C15 Ir<sub>2</sub>Zr
functional: r2SCAN meta-GGA
formation energy: -0.74 eV per atom

Fe<sub>2</sub>Co<sub>2</sub>Cs<sub>4</sub>O<sub>9</sub> (P-3)
functional: r2SCAN+rVV10
density: 4.30 g/cm³
energy above competing phases: 50 meV/atom
cohesive energy: 4.45 eV/atom

CuCeP (P6<sub>3</sub>/mmc)
functional: r2SCAN meta-GGA
shear modulus: 70 GPa
Young's modulus: 169 GPa

CsTaB2O6 (Cc), gap: HSE06, wavelength: 589, thickness: 500
functional: r2SCAN+rVV10 with independent particles and HSE06's gap
electronic permittivity by independent particles: 3.17